Calculated properties

compound & space group & system & theory & result \\
\hline
tetragonal CoCu & P4/mmm & 1 + 1 superlattice & PBE & density 8.844 g/cm3; average nearest-neighbor distance ⟨dNN⟩ 2.464 Å; lattice constant a 2.464 Å; lattice constant c 3.789 Å; average distance d_avg from Cu to the 12 nearest atoms 2.537 Å; average distance d_avg from Co to the 12 nearest atoms 2.537 Å \\
AlInN2 & R-3m & - & PBE & density 6.580 g/cm3; average nearest-neighbor distance ⟨dNN⟩ 2.158 Å; lattice constant a 3.103 Å; lattice constant c 15.42 Å; average distance d_avg from Al to the 6 nearest atoms 2.107 Å \\
cubic BaMoO6SrZn & F-43m & 1 + 1 superlattice & LDA & density 6.471 g/cm3; average nearest-neighbor distance ⟨dNN⟩ 2.096 Å; lattice constant a 7.911 Å; average distance d_avg from Sr to the 12 nearest atoms 2.798 Å; average distance d_avg from Ba to the 12 nearest atoms 2.798 Å \\
monoclinic CdMgO4Zn2 & Pm & 1 + 1 superlattice & PBEsol & density 5.345 g/cm3; average nearest-neighbor distance ⟨dNN⟩ 1.995 Å; lattice constant a 5.349 Å; cell length b 3.317 Å; lattice constant c 5.805 Å; cell angle beta (conventional cell) 90.26 deg \\
orthorhombic GdGe2LaSn2 & Pmm2 & 2 + 2 superlattice & PBE & density 6.978 g/cm3; average nearest-neighbor distance ⟨dNN⟩ 2.858 Å; lattice constant a 4.234 Å; cell length b 4.237 Å; lattice constant c 18.01 Å; average distance d_avg from La to the 12 nearest atoms 3.469 Å \\
AlGaSb2 & P3m1 & - & PBEsol & density 4.881 g/cm3; average nearest-neighbor distance ⟨dNN⟩ 2.655 Å; lattice constant a 4.330 Å; lattice constant c 7.129 Å; average distance d_avg from Al to the 4 nearest atoms 2.663 Å \\
ZrTi & P-3m1 & 2 + 2 superlattice & PBEsol & density 5.906 g/cm3; average nearest-neighbor distance ⟨dNN⟩ 2.905 Å; lattice constant a 3.037 Å; lattice constant c 9.790 Å; average distance d_avg from Zr to the 12 nearest atoms 3.079 Å; average distance d_avg from Ti to the 12 nearest atoms 2.971 Å \\
monoclinic GeNiPtRu2Si3 & Pm & 2 + 2 superlattice & PBE & density 9.037 g/cm3; average nearest-neighbor distance ⟨dNN⟩ 2.407 Å; lattice constant a 6.312 Å; cell length b 3.144 Å; lattice constant c 11.35 Å; cell angle beta (conventional cell) 90.11 deg \\
orthorhombic GeSi7Ta4 & Imm2 & - & r2SCAN & density 9.333 g/cm3; average nearest-neighbor distance ⟨dNN⟩ 2.672 Å; lattice constant a 4.648 Å; cell length b 9.287 Å; lattice constant c 8.186 Å; average distance d_avg from Ta to the 10 nearest atoms 2.703 Å \\
orthorhombic AlAs2Ga2InN2 & Pmm2 & 1 + 1 superlattice & PBEsol & density 5.511 g/cm3; average nearest-neighbor distance ⟨dNN⟩ 2.146 Å; lattice constant a 3.589 Å; cell length b 3.690 Å; lattice constant c 10.45 Å; average distance d_avg from In to the 2 nearest atoms 2.184 Å \\
tetragonal CdMgTe2 & I-42d & - & PBEsol & density 4.815 g/cm3; average nearest-neighbor distance ⟨dNN⟩ 2.793 Å; lattice constant a 6.460 Å; lattice constant c 12.95 Å; average distance d_avg from Mg to the 4 nearest atoms 2.786 Å \\
rhombohedral AgLiO6Ta2 & R-3 & 2 + 2 superlattice & PBEsol & density 8.372 g/cm3; average nearest-neighbor distance ⟨dNN⟩ 2.023 Å; lattice constant a 5.339 Å; lattice constant c 27.61 Å; average distance d_avg from Ag to the 3 nearest atoms 2.284 Å; average distance d_avg from Li to the 3 nearest atoms 2.124 Å \\